Simulation summary

According to HSE06 on r2SCAN geometries, an O atom (bonded to 3 In; 3.72 Å from the defect) at an O vacancy (charge +2; the missing O was bonded to 3 In; nearest metals In at 2.5 Å, In at 2.9 Å, In at 3.2 Å, In at 3.6 Å and In at 3.8 Å) in a-In2O3 (remark: such values missed their lab check; a learned potential made the glass; includes a lasting rearrangement of the glass) has a ¹⁷O quadrupolar coupling constant C_Q of -4.90 MHz.
According to ωB97M-V//ωB97X-D3(BJ), the gas-phase dissociative electron attachment e⁻ + LiMe → Li⁻ + CH3 (remark: not checked against measurements) has a thermodynamic threshold energy at 0 K of 1.65 eV.
At the rev-vdW-DF2 level, the surface reaction Al(CH3)3Br_ads → Al(CH3)3_ads + Br_ads on single-crystal W(110) (remark: this method puts whole depositions too far uphill; a bond is so stretched that an adsorbate may be little more than its pieces) shows a reaction energy for separately adsorbed reactants and products of 0.06 eV.
At the ωB97M-V//r2SCAN+rVV10 with a CCSD(T) cluster correction level, the reaction Si-H* + SiH2I2 → Si-SiH2I* + HI (ligand exchange on a hydrogen-ended surface) on Si(100)-(2×1), with one H on each dimer atom (1.18 nm² cell) (remark: not checked against measurements) shows an energy barrier measured from the adsorbed state of 1.74 eV, a ΔE‡ measured from the infinitely separated reactants of 1.25 eV, a ΔE‡_rev (adsorbed products) of 1.13 eV and an overall energy barrier including desorption (largest rise from any state to a later one) of 1.74 eV.
According to ωB97X-D3(BJ), gaseous Ge(OH)(hfac) (name: (hexafluoroacetylacetonato)(hydroxo)germanium) has a Ge partial atomic charge (Hirshfeld) of 0.36 e, a hydroxo ligand Hirshfeld charge q(OH) of -0.20 e and a Hirshfeld charge on the hexafluoroacetylacetonato ligand of -0.16 e.
At the HSE06 (relaxed in HSE06) level, O_i in low-density a-InGaZnO4 (ρ = 4.75 g/cm³) (site of a peroxide dumbbell at defect charge 0, one O lying 1.91 Å from Ga and 2.21 Å from In, its partner 2.06 Å from Zn and 2.22 Å from In) (remark: a learned potential made the glass; not checked against measurements, and a related check on crystals missed; one site in one model; a lower form of another sort isn't counted) shows a (0/1-) thermodynamic transition level below the conduction band edge of 0.93 eV, a (1-/2-) thermodynamic transition level below the conduction band edge of 1.33 eV, a (0/1-) thermodynamic transition level above the valence band edge of 1.38 eV and a (1-/2-) thermodynamic transition level above the valence band edge of 0.98 eV.
At the r2SCAN+rVV10 level, the reaction Co(HCOO)2* + 2 H* (on O) → Co vacancy holding 2 H + Co(HCOO)2(g) at a top Co atom (originally bonded to 5 O) on clean (100) surface of CoO (surface unit cell of 1.42 nm²) (remark: not checked against measurements; a structure isn't fully relaxed) shows an energy change on desorption of the etch product of 3.49 eV.
According to r2SCAN+rVV10, the reaction N-BCl2* + N2H4 → N-BCl(NHNH2)* + HCl (co-reactant's ligand exchange; following N-H* + BCl3 → N-BCl2* + HCl; the grafted B is bonded to one NH of the surface) on β-phase Si3N4(0001) with surface group densities of 6.0 nm⁻² (NH2) and 6.0 nm⁻² (NH) (surface cell area 1.50 nm²) has a length of the newly formed B-N bond in the product of 1.41 Å.
At the optB88-vdW//rev-vdW-DF2 level, CH3C(O)NCH* + O* → CH3C(O)NC* + OH* on Ir(111) (remark: the same calculation in rev-vdW-DF2 missed its lab check) shows an activation energy relative to the separately adsorbed reactants of 1.38 eV.
At the r2SCAN+rVV10 level, the etch step (*O)3HfF + HF(g) + H2O(g) → (*O)2HfF2···*OH + H2O(g) (HF adding across the Hf-O back bond, with H2O as the proton's relay; Hf in place of the reacting Si atom) on α-cristobalite SiO2(101) with 4.9 single silanols per nm² (1.63 nm² cell) shows a zero-point correction ΔE_ZPE to the energy of reaction from isolated reactants to isolated products of 0.11 eV.
At the rev-vdW-DF2//r2SCAN+rVV10 level, the reaction Mg(C5H5)2(g) + NH2* → NH(MgC5H5)* + C5H6(g) (exchange with a surface group; the two bonds swap partners) at a surface Al atom on AlN(0001) surface with spectator H adatoms away from the reaction site (three out of four top-layer atoms carry H, as does an Al next to the site, 1.00 nm² simulation cell) (remark: not checked against measurements; the surface rearranged as it relaxed) shows an E_ads before reaction (negative = bound) of -1.10 eV, an energy of reaction between isolated reactants and isolated products of -0.05 eV, a ΔE_rxn from the separated reactants to the adsorbed products, prior to desorption of -0.55 eV and an E_des of the gaseous product of 0.50 eV.
According to ωB97M-V//ωB97X-D3(BJ), gaseous SiMe3(CH2tBu) (name: trimethyl(neopentyl)silane) has a C 2p contribution to the hole orbital after ionisation without geometry relaxation of 71 %, a Si 3p contribution to the hole orbital after ionisation without geometry relaxation of 14 %, a H 1s contribution to the hole orbital after ionisation without geometry relaxation of 11 % and an rms radius of the orbital vacated by ionization without geometry relaxation of 2.1 Å.
According to transition-state theory on ωB97M-V//r2SCAN+rVV10, Mo(CO)6 adsorbed on a full inhibitor layer of (dimethylamino)trimethylsilane (bound by SiMe3(NMe2) + H* → SiC3H9* + C2H7N; 2.7 per nm²), less one molecule per cell, on amorphous Al2O3 with 7.2 OH/nm² (10 Pa gas pressure, 1.11 nm² cell) (remark: not checked against measurements; one patch of a glass that a learned potential made; the slab has a lower form; with estimated vibrations) has a log10 of the equilibrium fractional coverage of the molecular (non-dissociated) precursor state at 250 °C, ignoring its reactions of -6.1.
At the r2SCAN+rVV10//PBE0-D3(BJ) level, the gas-phase reaction AlH2(acac) → AlH(CH3C(O)CHC(CH2)O) + H2 (acac: acetylacetonate) (remark: the same calculation in ωB97M-V missed its lab check) shows a ΔH_rxn at 298 K of 122.4 kJ/mol.
According to PBEsol ΔSCF on r2SCAN+rVV10 geometries, a C atom (in C3H9Si; bonded to 3 H and Si; one of 3 alike) of the adsorbed product of the step SiMe3(NMe2) → SiMe3* + NMe2* on ZnO(10-10) (wurtzite, clean surface) (coverage = 0.75/nm2) (remark: not checked against measurements; the product may have lower forms) has a C 1s core-electron binding energy (CEBE) relative to that of C with 3 H and one Si as bonded neighbours in the free Me3SiNMe2 molecule of -0.34 eV.
At the rev-vdW-DF2 level, atomic Rh adsorbed on Rh(111) precovered with 3.0 PF3 per nm² (1.01 nm² surface supercell) shows a sum of net atomic Bader charges over the adsorbate of 0.12 e, a ΔWF on adsorption of -0.29 eV and a highest adsorbate normal-mode frequency (harmonic approximation) of 191 cm⁻¹.
At the LAK on r2SCAN geometries level, an O atom (bonded to 1 In and 3 Zn; 3.14 Å from the defect) at an O vacancy (charge 0; the missing O was bonded to 4 Zn; nearest metals Zn at 1.5 Å, Zn at 1.8 Å, Zn at 2.0 Å, Zn at 2.4 Å and Zn at 3.2 Å) in amorphous indium zinc oxide with an atomic In:Zn ratio of 1:5 (remark: such values missed their lab check; a learned potential made the glass) shows a ¹⁷O quadrupolar coupling constant C_Q of 0.98 MHz.
At the B2GP-PLYP-D3(BJ)//ωB97X-D3(BJ) level, gaseous HfCl(OMe)3 (name: chlorotrimethoxohafnium) (remark: not checked against measurements; the ion is at best metastable) shows an E(neutral) − E(anion) at the anion's equilibrium geometry of 1.60 eV.
According to ωB97M-V//ωB97X-D3(BJ), the gas-phase fragmentation [BH2(NCO)]⁺ → [BH2]⁺ + NCO (remark: not checked against measurements) has a reaction energy for dissociation at 0 K of 3.52 eV.
At the harmonic transition-state theory on optB88-vdW//rev-vdW-DF2 level, the step in which surface-bound Al(CH3CH(CH2)CH3)2 and IrCl(CO)3 react to leave Al(CH3CH(CH2)CH3)2Cl and Ir(CO)3 bound to the (110) face of IrAl terminated by aluminum and iridium (remark: the same calculation in rev-vdW-DF2 missed its lab check on barriers; an adsorbate has partly split; only an estimate, as no saddle converged) shows a log10 kb (s⁻¹ per site, unit coverages) at 300 °C of 6.2.
At the r2SCAN+rVV10 level, Zn-doped wurtzite Al0.67Sc0.33N with 6.25% cation substitution and compensating N vacancies on 2.08% of N sites (zero pressure, one Al29Sc16Zn3N47 SQS) shows a mass density of 3.505 g/cm^3, an effective polar phonon frequency perpendicular to the c axis of 597 cm⁻¹ and an effective frequency of polar phonons polarised along c of 479 cm⁻¹.
At the r²SCAN level, the complex formed by gallium-site cadmium and a hydrogen interstitial (Cd_Ga–H_i) in wurtzite GaN (charge 0, Cs symmetry, atom: the defect's H, with 1 N as neighbours) shows an on-site force constant along the stiffest axis (all other atoms fixed) of 38.1 eV/Å², a self-force constant along the middle principal axis with the rest of the lattice frozen of 3.78 eV/Å², a lowest eigenvalue of the single-atom Hessian (all other atoms frozen) of 3.47 eV/Å² and a H − D isotopic difference in harmonic zero-point vibrational energy (ZPVE) of 92 meV.
At the GGA-PBEsol level, wurtzite Al0.67Sc0.33N doped with 8.33% Y on the cation sites ((0001) growth plane, +3% biaxial strain, one quasi-random Al28Sc16Y4N48 simulation cell, free of domain walls) (remark: not checked against measurements) shows a stiffness coefficient C11 of 251 GPa, a stiffness coefficient C12 of 141 GPa, a stiffness coefficient C13 of 132 GPa, a stiffness coefficient C33 of 106 GPa and a stiffness coefficient C44 of 116 GPa.
At the r²SCAN level, a near-interface Ga dangling bond with three N back-bonds at Si3N4 on both polar faces of GaN (0.6 Å into the GaN from interface 1, the Ga face, (0001), of GaN against Si3N4, total charge 0, reaction: Ga• + H2 → Ga-H + H) (remark: one path at one site in one model; a route with other bond changes is lower; the released atom ends up bonded, not free; an end point may not be fully relaxed; not checked against measurements) shows a TS energy referenced to the separated reactants, neutral dangling bond and gas-phase H2 of 1.38 eV.